Computed values

[MACE-MPA-0 (machine-learned potential)] GaAlO₃ (R32), R32 chemical order, 75% hetero-pairs: energy relative to the R3c order = 3.314 meV/atom
[r2SCAN meta-GGA] ScGaO₃ (R3̄), R3̄ chemical order, 25% hetero-pairs (remark: doubtful: it includes the strain energy of another functional's geometry): energy relative to the R3c order = -2.035 meV/atom